Relaxed structures from a DFT study of the aqueous cleavage of the Si-F bond of Si(OH)3-F by water; 6 further explicit waters

They can include metastable forms and fragments. Learned potentials proposed many of the starting structures.

The reactants' complex (1 F, 17 H, 10 O and 1 Si atoms, singlet), relaxed in B3LYP-D4 in a continuum of water:
29
pbc="F F F"
O -0.958 -1.923 -1.614
Si 0.059 -2.097 -0.373
O -0.49 -1.496 1.035
O 1.527 -1.495 -0.726
F 0.208 -3.693 -0.179
O -2.177 1.805 -0.216
O -2.861 -0.418 1.185
O 0.402 2.3 0.377
O 3.211 -0.814 1.186
O 1.392 1.026 -1.92
O 1.035 0.388 2.319
O -1.29 0.534 -2.519
H -1.127 -1 -1.979
H -1.433 -1.14 1.09
H 2.192 -1.308 0.004
H -1.251 2.059 0.059
H -2.701 2.62 -0.193
H -2.711 0.422 0.679
H -3.535 -0.903 0.684
H 0.648 1.694 1.112
H 0.836 1.919 -0.419
H 3.546 -1.55 1.721
H 2.55 -0.354 1.758
H 1.582 0.119 -1.591
H 2.154 1.283 -2.462
H 0.832 0.492 3.26
H 0.43 -0.316 1.981
H -1.719 1.026 -1.781
H -0.351 0.821 -2.478

The products' complex (1 F, 17 H, 10 O and 1 Si atoms, singlet), relaxed in B3LYP-D4 in a continuum of water:
29
pbc="F F F"
O -0.62 2.602 -0.916
Si 0.694 2.095 -0.09
O 1.581 3.395 0.355
O 0.231 1.289 1.271
F 0.984 -1.115 -1.797
O -0.02 -2.234 0.086
O 1.732 1.219 -0.985
O 2.141 0.044 2.79
O -2.478 0.71 -1.484
O -1.11 -0.666 -3.329
O -1.801 -0.461 0.832
O 1.686 -2.489 1.99
H -1.338 1.957 -1.14
H 1.161 4.076 0.901
H -0.543 0.673 1.213
H 0.445 -1.753 -0.744
H -0.742 -1.612 0.417
H 1.454 0.317 -1.307
H 1.444 0.538 2.294
H 1.953 0.207 3.726
H 2.525 -2.857 1.672
H -3.367 0.959 -1.779
H -2.069 0.176 -2.221
H -0.299 -0.881 -2.798
H -1.485 -1.524 -3.582
H -2.517 -0.672 1.45
H -2.218 -0.08 0.015
H 0.672 -2.338 0.837
H 1.903 -1.575 2.322

An intermediate (1 F, 17 H, 10 O and 1 Si atoms, singlet), relaxed in B3LYP-D4 in a continuum of water:
29
pbc="F F F"
O 0.932 -1.568 1.891
Si -0.525 -1.188 1.163
O -0.745 -1.493 -0.466
O -1.705 -0.328 1.982
F -1.21 -2.691 1.616
O 0.22 0.439 0.735
O 2.555 0.564 -0.519
O 3.587 -1.142 1.286
O -0.614 1.647 -3.112
O 0.886 -0.547 -2.488
O -1.166 2.209 -0.49
O -3.522 1.199 0.494
H 0.938 -2.452 2.29
H -1.156 -2.349 -0.658
H -2.32 -0.901 2.465
H 1.114 0.466 0.279
H -0.36 1.141 0.252
H 3.112 0.01 0.088
H 2.944 1.452 -0.517
H 4.034 -0.732 2.043
H 2.657 -1.288 1.582
H -1.368 1.356 -3.647
H -0.07 0.829 -2.964
H -2.095 1.966 -0.264
H 0.286 -0.938 -1.812
H 1.6 -0.154 -1.943
H -1.055 2.029 -1.458
H -2.945 0.667 1.087
H -4.01 1.795 1.082

An intermediate (1 F, 17 H, 10 O and 1 Si atoms, singlet), relaxed in B3LYP-D4 in a continuum of water:
29
pbc="F F F"
O -1.604 -0.517 0.778
Si -1.656 1.071 0.167
O -0.648 1.602 -1.073
O -2.874 2.057 0.748
F -2.77 0.45 -1.098
O 0.446 -2.084 0.822
O -0.494 1.617 1.324
O 1.039 -1.761 -1.597
O 1.961 0.795 -1.388
O 2.16 1.29 1.361
O 2.397 -1.222 2.251
O -1.51 -1.484 -2.625
H -2.26 -1.105 0.372
H -1.028 1.475 -1.954
H -3.718 1.953 0.286
H -0.333 -1.436 0.908
H 2.221 -1.281 3.203
H -0.772 1.483 2.241
H 2.384 -0.251 2.032
H 0.742 -1.997 -0.186
H 1.447 -0.855 -1.58
H 1.041 1.146 -1.332
H 2.284 0.933 -0.472
H 1.175 1.462 1.354
H 2.57 2.07 1.764
H 0.152 -1.64 -2.019
H 1.215 -1.755 1.419
H -2.017 -0.793 -2.148
H -1.55 -1.225 -3.558
